At the LAK + Landauer transport level, Al-decorated Σ3 (112)[1-10] coherent twin boundary of bcc Mo (solute in place of Mo, solute density per area 1.37 nm⁻²) (remark: the same calculation in r2SCAN missed its lab check on pure metals' clean boundaries; the solute hardly binds there; the solute's site lies off the boundary plane; may not be converged) shows a change in specific resistance relative to the clean grain boundary of 0.103 fΩ m², a specific resistance of 0.779 fΩ m², a mean electron reflectivity of 47.3 % and a Landauer conductance per unit cross-sectional area of 0.6075 ×10¹⁵ S/m².
According to PBEsol + Landauer transport, P solute at the (10-11)[1-210] STGB in hcp Ru (solute in place of Ru, solute density per area 7.6 nm⁻²) (remark: the same calculation in r2SCAN missed its lab check on pure metals' clean boundaries; may not be converged) has a change in specific resistance relative to the clean grain boundary of 0.372 fΩ m², a specific resistance of 0.655 fΩ m², a mean electron reflectivity of 51.4 % and a Landauer conductance per unit cross-sectional area of 0.7848 ×10¹⁵ S/m².